Mg6Sn2O [P-3m1]
functional: r2SCAN
ΔE_f: -0.68 eV atom⁻¹

Cs2Rb2HgBi2 [R-3m]
functional: HSE06
ΔE_f: -0.46 eV atom⁻¹

orthorhombic Nb5VIrAu [No. 25]
functional: PET-OMat-S (machine-learned potential)
ΔE_f: -0.23 eV atom⁻¹

WMo2Se6 [Cm], sheet, 1 layer
functional: r²SCAN+D3(BJ)
ΔE_f: -0.62 eV atom⁻¹

IrCo6 [P-6m2]
functional: PBEsol
ΔE_f: 0.06 eV atom⁻¹

monoclinic TaSn2S2Se4 [No. 12], 2D slab, 1L
functional: rev-vdW-DF2
ΔE_f: -0.44 eV atom⁻¹

corundum-type V2O3 [R-3c]
functional: PBEsol
remark: doubtful
ΔE_f: -2.37 eV atom⁻¹
measured: formation enthalpy = -2.57 eV/atom (298 K)

hexagonal RhIn2 [No. 189]
functional: r2SCAN
ΔE_f: -0.34 eV atom⁻¹

orthorhombic zinc metasilicate [No. 62]
functional: MACE-MPA-0 (machine-learned potential)
ΔE_f: -2.14 eV atom⁻¹
measured: ZnSiO3 (phase not stated): formation enthalpy = -294.6 kcal/mol, or -2.555 eV/atom (298 K)

orthorhombic Pt2Cu [No. 62]
functional: r²SCAN+SOC
remark: doubtful: it includes the strain energy of another functional's geometry
ΔE_f: -0.12 eV atom⁻¹

orthorhombic Sr2CaGa2Ge2 [No. 71]
functional: PBEsol
ΔE_f: -0.61 eV atom⁻¹

orthorhombic Zr4CoNi [No. 67]
functional: SOGGA11
remark: doubtful: it includes the strain energy of another functional's geometry
ΔE_f: -0.30 eV atom⁻¹

tetragonal ordered Hf0.5Ti0.5Ni4 [No. 83]
functional: HSE06
ΔE_f: -0.19 eV atom⁻¹

NiSbO4 [I41md]
functional: HSE06
remark: doubtful: it includes the strain energy of another functional's geometry
ΔE_f: -1.22 eV atom⁻¹

tetragonal Ti2V2Mn [No. 139]
functional: MACE-MPA-0 (machine-learned potential)
ΔE_f: -0.12 eV atom⁻¹

YAsS [Pnma]
functional: r2SCAN
ΔE_f: -1.82 eV atom⁻¹

orthorhombic ordered Ta0.625Nb0.375W [No. 35]
functional: SG4
ΔE_f: -0.06 eV atom⁻¹

tetragonal CaPdCuGa2 [No. 119]
functional: r2SCAN
ΔE_f: -0.53 eV atom⁻¹

tetragonal TiAgAl2 [No. 119]
functional: PBEsol
ΔE_f: -0.19 eV atom⁻¹

CsMo3S3 [P63/m]
functional: r²SCAN+rVV10
ΔE_f: -1.02 eV atom⁻¹

monoclinic Ca2N2I [No. 15]
functional: PBEsol
ΔE_f: -1.13 eV atom⁻¹

monoclinic diphosphorus trisulfide [No. 14]
functional: PET-OMat-S+D3(BJ) (machine-learned potential)
ΔE_f: -0.24 eV atom⁻¹
measured: P2S3 (phase not stated): formation enthalpy = -19.2 kcal/mol, or -0.167 eV/atom (298 K)

tetragonal hafnium germanate [No. 113]
functional: r2SCAN
ΔE_f: -2.70 eV atom⁻¹

rhombohedral Ag2Cu4Al [No. 160]
functional: mBEEF
remark: doubtful: it includes the strain energy of another functional's geometry
ΔE_f: 0.05 eV atom⁻¹